Computed values

According to r²SCAN, an In atom (bonded to 5 O; 3.77 Å from the defect) at an O vacancy holding one H (charge +1; as H on metal; the missing O was bonded to 1 In and 3 Zn; nearest metals Zn at 1.9 Å, In at 1.9 Å, Zn at 2.0 Å, Zn at 3.1 Å and Zn at 3.2 Å) in amorphous InGaZnO₄ with a low mass density of 4.75 g cm⁻³ (remark: not checked against measurements; a learned potential made the glass; without the cell's charged background, about 0.2 eV higher per unit of positive charge; with the core hole its sign may differ) has an initial-state In 1s core-level shift (CLS) from the mean In binding energy in the defect-free film of 0.24 eV and an initial-state chemical shift of the In 1s XPS binding energy from the same atom's defect-free value of 0.08 eV.
At the one-shot HSE06 on r2SCAN+rVV10 orbitals and geometries level, a free-standing (111) film of 10 cation layers cut from polar orthorhombic (Pca21) ZrO2 (polar axis c, with 1 × (OH⁻ added on the positive face and H⁺ added on the negative face) per 46 Å² cell) (remark: not checked against measurements) shows a specific surface energy (mean of both faces, relative to the crystal and free H2O at 0 K) of 0.92 J/m^2, an energy with respect to the bulk monoclinic (P21/c) phase and isolated H₂O at 0 K of 193.2 meV per cation, an energy of the parent bulk crystal relative to the bulk monoclinic (P21/c) phase of 62.4 meV per cation and a formation energy per pair of surface charges from the clean film and H₂O (negative when energetically favoured) of -2.607 eV.